First-principles data

Hf0.5Zr0.5O2 with the tetragonal P42/nmc structure (coherent with the (001) plane of the polar phase at -1% biaxial strain, in its own most stable orientation, one SQS supercell (Hf16Zr16O64)) was studied in r2SCAN+rVV10 (remark: this method missed its lab check), where its orientationally averaged static dielectric constant, clamped cell equals 50.9, its zero-frequency out-of-plane permittivity, strain-clamped, with in-plane fourfold axis equals 72.1, its lowest eigenvalue of the clamped static dielectric tensor equals 17.5, its intermediate principal static dielectric constant at constant strain equals 63.0 and its largest principal static relative permittivity ε^S equals 72.2.
Within DFT-LDA, perovskite-phase SrTiO3 ((111) film at +3% biaxial strain, space group Cc, pseudocubic axes a ≤ b ≤ c, single domain at 0 K and fixed strain) (remark: the same calculation in r2SCAN+rVV10 missed its lab check; the cell is polar, so this may be a frozen ferroelectric's response; omits the quantum motion that keeps real SrTiO3 non-polar) is found to have an orientationally averaged static dielectric constant of 163, a static εr perpendicular to the film surface of 99.3, an εa(0) of 94.4, a static εr along b of 212 and a static dielectric tensor component εcc of 183.
Within HSE06 hybrid DFT, ZrO2 in the tetragonal P42/nmc phase with 6.25% silicon and 6.25% tin substitution on the cation sublattice (cell and ions relaxed to zero stress, single Zr28Si2Sn2O64 SQS cell) (remark: the same calculation in r2SCAN+rVV10 missed its lab check; the tetragonal cell is distorted, and is tetragonal only on average; the cell is held, and may deform if free) is found to have an orientationally averaged static dielectric constant, clamped cell of 37.2, a lowest eigenvalue of the clamped static dielectric tensor of 18.4, an intermediate principal static dielectric constant at constant strain of 41.2 and a largest principal static relative permittivity ε^S of 52.0.
monoclinic (P21/c) ZrO2 with In on 3.12% of the cation sites and Nb on 3.12% of the cation sites (stress-free, one quasi-random Zr30InNbO64 cell) was studied in r2SCAN meta-GGA, where its orientationally averaged static dielectric constant, clamped cell equals 20.5, its lowest eigenvalue of the clamped static dielectric tensor equals 16.7, its intermediate principal static dielectric constant at constant strain equals 21.4 and its largest principal static relative permittivity ε^S equals 23.2.
Within r2SCAN+rVV10 with PBEsol's Born charges and ε∞, perovskite SrTiO3 with 1 La for Sr and 1 Al for Ti in 4 formula units (lowest arrangement found, (110) film at 0% biaxial strain, space group P1, pseudocubic axes a ≤ b, single domain at 0 K and fixed strain) (remark: this method missed its lab check; a very soft mode makes the permittivity uncertain normal to the film; for one orientation of the dopants; the cell is polar, so this may be a frozen ferroelectric's response; its symmetry isn't settled; omits the quantum motion that keeps real SrTiO3 non-polar) is found to have an orientationally averaged static dielectric constant of 137, a static εr perpendicular to the film surface of 185, an εa(0) of 99.1, a static εr along b of 259 and a static dielectric tensor component εcc of 54.0.
Within r2SCAN meta-GGA, Hf0.5Zr0.5O2 in the polar orthorhombic Pca2_1 structure with Ga replacing 6.25% and Sc replacing 6.25% of the cations, charge-balanced by vacancies on 3.12% of the O sites (cell and ions relaxed to zero stress, single Hf14Zr14Ga2Sc2O62 SQS cell) (remark: a more distorted form of the stress-free polar phase is lower) is found to have an orientationally averaged static dielectric constant, clamped cell of 24.4, a static dielectric constant along the long a axis at fixed strain of 20.3, an εb at fixed strain (static) of 24.7 and a clamped static relative permittivity along the polar axis c of 28.3.
P21/c ZrO2 with 3.12% of the cations replaced by Lu and 3.12% by Nb (cell and ions relaxed to zero stress, single Zr30LuNbO64 SQS cell) was studied in DFT (PBEsol), where its orientationally averaged static dielectric constant, clamped cell equals 20.9, its lowest eigenvalue of the clamped static dielectric tensor equals 17.0, its intermediate principal static dielectric constant at constant strain equals 21.9 and its largest principal static relative permittivity ε^S equals 23.9.
(Al, H) co-doped rutile TiO2 (2 Ti-site Al and 2 interstitial H in 8 f.u.) (most stable configuration found, fully relaxed cell, P1 symmetry, parent rutile axes a ≤ b, monodomain response at 0 K and fixed strain) was studied in DFT (PBEsol) (remark: the same calculation in r2SCAN+rVV10 missed its lab check; undoped rutile TiO2 comes out much too soft), where its orientationally averaged static dielectric constant equals 60.2, its εa(0) equals 43.2, its static εr along b equals 52.1 and its static dielectric tensor component εcc equals 85.3.
Within r2SCAN+rVV10 with PBEsol's Born charges and ε∞, TiO2 with a rutile-type crystal structure ((100) film strained 50% of the way to the lattice of MoO2, space group Pnnm, the ideal rutile cell's axes, single domain at 0 K and fixed strain) (remark: this method missed its lab check; undoped rutile TiO2 comes out much too soft) is found to have an orientationally averaged static dielectric constant of 221, a static εr perpendicular to the film surface of 167, an εa(0) of 167, a static εr along b of 264 and a static dielectric tensor component εcc of 232.
monoclinic (P21/c) Hf0.5Zr0.5O2 with La on 3.12% of the cation sites, Y on 3.12% of the cation sites and compensating vacancies on 1.56% of the O sites (stress-free, one quasi-random Hf15Zr15LaYO63 cell) was studied in r2SCAN+rVV10, where its orientationally averaged static dielectric constant, clamped cell equals 18.9, its lowest eigenvalue of the clamped static dielectric tensor equals 15.8, its intermediate principal static dielectric constant at constant strain equals 19.9 and its largest principal static relative permittivity ε^S equals 20.9.
Within HSE06 hybrid DFT, P21/c HfO2 with 12.5% of the cations replaced by La and 6.25% by W (cell and ions relaxed to zero stress, single Hf26La4W2O64 SQS cell) (remark: the monoclinic phase is strongly distorted) is found to have an orientationally averaged static dielectric constant, clamped cell of 24.4, a lowest eigenvalue of the clamped static dielectric tensor of 17.7, an intermediate principal static dielectric constant at constant strain of 26.6 and a largest principal static relative permittivity ε^S of 28.8.
Within DFT (PBEsol), monoclinic ZrO2 of space group P21/c doped with Gd (6.25% of cation sites) and Si (3.12% of cation sites), compensated by vacancies on 1.56% of O sites (cell and ions relaxed to zero stress, single Zr29Gd2SiO63 SQS cell) is found to have an orientationally averaged static dielectric constant, clamped cell of 20.5, a lowest eigenvalue of the clamped static dielectric tensor of 17.5, an intermediate principal static dielectric constant at constant strain of 20.5 and a largest principal static relative permittivity ε^S of 23.4.
Within r2SCAN meta-GGA, polar o-Hf0.5Zr0.5O2 co-doped on the cation sublattice with Mg (3.12%) and W (3.12%) (cell and ions relaxed to zero stress, single Hf15Zr15MgWO64 SQS cell) is found to have an orientationally averaged static dielectric constant, clamped cell of 24.5, a static dielectric constant along the long a axis at fixed strain of 21.0, an εb at fixed strain (static) of 26.4 and a clamped static relative permittivity along the polar axis c of 26.1.
Within DFT (PBEsol), Al-doped rutile TiO2 with 2 Al replacing Ti and 1 O vacancy per 16 formula units (monodomain (001) epilayer, 0% biaxial strain, most stable arrangement identified, sp. gr. Cm, ideal rutile crystal axes a ≤ b, constant-strain conditions at 0 K) (remark: the same calculation in r2SCAN+rVV10 missed its lab check; functionals disagree over twofold along one direction; functionals disagree on whether it's polar; the cell is polar, so this may be a frozen ferroelectric's response; undoped rutile TiO2 comes out much too soft) is found to have an orientationally averaged static dielectric constant of 169, a static εr perpendicular to the film surface of 279, an εa(0) of 114, a static εr along b of 114 and a static dielectric tensor component εcc of 279.
polar orthorhombic (Pca21) ZrO2 with Ta on 6.25% of the cation sites and N on 3.12% of the anion sites (stress-free, one quasi-random Zr30Ta2O62N2 cell) was studied in r2SCAN+rVV10, where its orientationally averaged static dielectric constant, clamped cell equals 25.8, its static dielectric constant along the long a axis at fixed strain equals 21.7, its εb at fixed strain (static) equals 27.5 and its clamped static relative permittivity along the polar axis c equals 28.4.
Within DFT-LDA, rutile-type TiO2 with 4 substitutional Ga on the Ti sublattice and 2 vacancies on the O sublattice per 8-formula-unit cell (most stable configuration found, fully relaxed cell, P1 symmetry, parent rutile axes a ≤ b, monodomain response at 0 K and fixed strain) (remark: the same calculation in r2SCAN+rVV10 missed its lab check; the rutile cell is probably only metastable; undoped rutile TiO2 comes out much too soft) is found to have an orientationally averaged static dielectric constant of 27.8, an εa(0) of 30.2, a static εr along b of 30.5 and a static dielectric tensor component εcc of 22.5.
a perovskite cell of 4 SrTiO3 units with 1 of its strontium atoms replaced by barium ((001) film at -3% biaxial strain, space group Cmm2, pseudocubic axes a ≤ b, single domain at 0 K and fixed strain) was studied in DFT-LDA (remark: the same calculation in r2SCAN+rVV10 missed its lab check; for one orientation of the dopants; the cell is polar, so this may be a frozen ferroelectric's response; omits the quantum motion that keeps real SrTiO3 non-polar), where its orientationally averaged static dielectric constant equals 58.8, its static εr perpendicular to the film surface equals 38.5, its εa(0) equals 63.9, its static εr along b equals 73.9 and its static dielectric tensor component εcc equals 38.5.
Within r2SCAN meta-GGA, Hf0.5Zr0.5O2:Sc (Pca2₁, 6.25% cation-site substitution, 1.56% of O sites vacant for charge balance) ((111) growth plane, -1% biaxial strain, disorder represented by a single quasi-random Hf15Zr15Sc2O63 supercell) (remark: not checked against measurements) is found to have an orientationally averaged static dielectric constant, clamped cell of 22.6, a film k value (static, out-of-plane, fixed strain) of 22.9, an average high-frequency dielectric constant ε∞ of 4.83, a static dielectric constant along the long a axis at fixed strain of 19.7, an εb at fixed strain (static) of 23.8 and a clamped static relative permittivity along the polar axis c of 24.2.
a rutile-based superlattice of TiO2 and ZrO2 layered parallel to the (100) plane (2 and 2 cation planes in turn, stress-free, space group Pc, the ideal rutile cell's axes, single domain at 0 K and fixed strain) was studied in DFT-LDA (remark: the same calculation in r2SCAN+rVV10 missed its lab check; the cell is polar, so this may be a frozen ferroelectric's response; undoped rutile TiO2 comes out much too soft), where its orientationally averaged static dielectric constant equals 42.9, its static permittivity ε⊥ perpendicular to the layers equals 43.1, its εa(0) equals 43.1, its static εr along b equals 46.9 and its static dielectric tensor component εcc equals 38.7.
polar orthorhombic (Pca21) HfO2 with Gd on 12.5% of the cation sites and compensating vacancies on 3.12% of the O sites ((001) film at 0% biaxial strain, one quasi-random Hf28Gd4O62 cell) was studied in DFT-LDA (remark: not checked against measurements), where its orientationally averaged static dielectric constant, clamped cell equals 22.4, its film k value (static, out-of-plane, fixed strain) equals 24.4, its average high-frequency dielectric constant ε∞ equals 5.03, its static dielectric constant along the long a axis at fixed strain equals 19.8, its εb at fixed strain (static) equals 23.1 and its clamped static relative permittivity along the polar axis c equals 24.4.
P21/c Hf0.5Zr0.5O2 with 3.12% of the cations replaced by In and 3.12% by Ta (cell and ions relaxed to zero stress, single Hf15Zr15InTaO64 SQS cell) was studied in DFT-LDA, where its orientationally averaged static dielectric constant, clamped cell equals 18.7, its lowest eigenvalue of the clamped static dielectric tensor equals 15.2, its intermediate principal static dielectric constant at constant strain equals 19.4 and its largest principal static relative permittivity ε^S equals 21.4.
Within DFT-LDA, polar orthorhombic (Pca21) ZrO2 ((101) film at -2% biaxial strain) (remark: not checked against measurements) is found to have an orientationally averaged static dielectric constant, clamped cell of 23.4, a film k value (static, out-of-plane, fixed strain) of 23.9, an average high-frequency dielectric constant ε∞ of 5.51, a static dielectric constant along the long a axis at fixed strain of 20.7, an εb at fixed strain (static) of 24.3 and a clamped static relative permittivity along the polar axis c of 25.3.
ZrO2:Be (Pca2₁, 3.12% cation-site substitution, 1.56% of O sites vacant for charge balance) ((111) growth plane, 0% biaxial strain, disorder represented by a single quasi-random Zr31BeO63 supercell) was studied in DFT (PBEsol) (remark: not checked against measurements), where its orientationally averaged static dielectric constant, clamped cell equals 28.9, its film k value (static, out-of-plane, fixed strain) equals 33.8, its average high-frequency dielectric constant ε∞ equals 5.42, its static dielectric constant along the long a axis at fixed strain equals 23.3, its εb at fixed strain (static) equals 29.4 and its clamped static relative permittivity along the polar axis c equals 33.9.
Within DFT-LDA, tetragonal (P42/nmc) HfO2 with La on 6.25% of the cation sites and Ta on 6.25% of the cation sites (clamped to the polar phase's (001) plane at 0% biaxial strain, in its own lowest orientation, one quasi-random Hf28La2Ta2O64 cell) (remark: the same calculation in r2SCAN+rVV10 missed its lab check; the tetragonal cell is distorted, and is tetragonal only on average) is found to have an orientationally averaged static dielectric constant, clamped cell of 31.6, a zero-frequency out-of-plane permittivity, strain-clamped, with in-plane fourfold axis of 38.4, a lowest eigenvalue of the clamped static dielectric tensor of 19.9, an intermediate principal static dielectric constant at constant strain of 36.3 and a largest principal static relative permittivity ε^S of 38.5.
Within HSE06 hybrid DFT, P21/c ZrO2 with 6.25% of the cations replaced by Y and 6.25% by Ta (cell and ions relaxed to zero stress, single Zr28Y2Ta2O64 SQS cell) is found to have an orientationally averaged static dielectric constant, clamped cell of 19.7, a lowest eigenvalue of the clamped static dielectric tensor of 16.4, an intermediate principal static dielectric constant at constant strain of 20.5 and a largest principal static relative permittivity ε^S of 22.2.
Within DFT (PBEsol), anatase-type TiO2 containing 1 oxygen vacancy and 2 Ti-site Al for every 8 formula units (lowest arrangement found, (101) film at -2% biaxial strain, space group P-1, the ideal anatase cell's axes, single domain at 0 K and fixed strain) (remark: the same calculation in r2SCAN+rVV10 missed its lab check; the anatase cell is partly reconstructed; functionals give different space groups; for one orientation of the dopants) is found to have an orientationally averaged static dielectric constant of 19.4, a static εr perpendicular to the film surface of 17.1, an εa(0) of 16.2, a static εr along b of 22.3 and a static dielectric tensor component εcc of 19.6.
Within r2SCAN meta-GGA, monoclinic (P21/c) ZrO2 with Se on 1.56% of the anion sites (no applied stress or strain, modeled with a Zr32O63Se cell) is found to have an orientationally averaged static dielectric constant, clamped cell of 21.3, a lowest eigenvalue of the clamped static dielectric tensor of 17.3, an intermediate principal static dielectric constant at constant strain of 22.2 and a largest principal static relative permittivity ε^S of 24.3.
P21/c HfO2 with 3.12% of the cations replaced by Gd and 3.12% by Ta (cell and ions relaxed to zero stress, single Hf30GdTaO64 SQS cell) was studied in r2SCAN meta-GGA, where its orientationally averaged static dielectric constant, clamped cell equals 18.0, its lowest eigenvalue of the clamped static dielectric tensor equals 14.8, its intermediate principal static dielectric constant at constant strain equals 18.7 and its largest principal static relative permittivity ε^S equals 20.6.
tetragonal (P42/nmc) Hf0.5Zr0.5O2 with Te on 12.5% of the cation sites (stress-free, one quasi-random Hf14Zr14Te4O64 cell) was studied in r2SCAN meta-GGA (remark: the same calculation in r2SCAN+rVV10 missed its lab check; the tetragonal cell is distorted, and is tetragonal only on average; the cell is held, and may deform if free; functionals disagree widely), where its orientationally averaged static dielectric constant, clamped cell equals 31.5, its lowest eigenvalue of the clamped static dielectric tensor equals 25.0, its intermediate principal static dielectric constant at constant strain equals 31.3 and its largest principal static relative permittivity ε^S equals 38.2.
polar orthorhombic (Pca21) HfO2 with Gd on 6.25% of the cation sites and compensating vacancies on 1.56% of the O sites ((111) film at +1% biaxial strain, one quasi-random Hf30Gd2O63 cell) was studied in DFT-LDA (remark: not checked against measurements), where its orientationally averaged static dielectric constant, clamped cell equals 22.5, its film k value (static, out-of-plane, fixed strain) equals 21.7, its average high-frequency dielectric constant ε∞ equals 5.10, its static dielectric constant along the long a axis at fixed strain equals 19.7, its εb at fixed strain (static) equals 24.3 and its clamped static relative permittivity along the polar axis c equals 23.5.
yttrium-doped ZrO2, monoclinic P21/c polymorph, 6.25% cation-site substitution, 1.56% of O sites vacant as compensation (coherent with the (111) plane of the polar phase at +1% biaxial strain, in its own most stable orientation, one SQS supercell (Zr30Y2O63)) was studied in DFT (PBEsol) (remark: not checked against measurements), where its orientationally averaged static dielectric constant, clamped cell equals 21.5, its zero-frequency out-of-plane permittivity, strain-clamped, with long axis roughly 55° and twofold axis roughly 55° from the film normal and the normal in the obtuse monoclinic angle equals 22.5, its average high-frequency dielectric constant ε∞ equals 5.40, its lowest eigenvalue of the clamped static dielectric tensor equals 19.0, its intermediate principal static dielectric constant at constant strain equals 22.2 and its largest principal static relative permittivity ε^S equals 23.4.
rutile-structured TiO2 with Ti-site co-substitution of 2 Al and 1 Mo per 8-f.u. supercell (minimum-energy arrangement among those tried, cell and ions relaxed to zero stress, Imm2, a ≤ b along the undistorted rutile axes, single-domain state, fixed cell, 0 K) was studied in r2SCAN+rVV10 with PBEsol's Born charges and ε∞ (remark: this method missed its lab check; the cell is polar, so this may be a frozen ferroelectric's response; undoped rutile TiO2 comes out much too soft), where its orientationally averaged static dielectric constant equals 36.8, its εa(0) equals 32.6, its static εr along b equals 32.6 and its static dielectric tensor component εcc equals 45.0.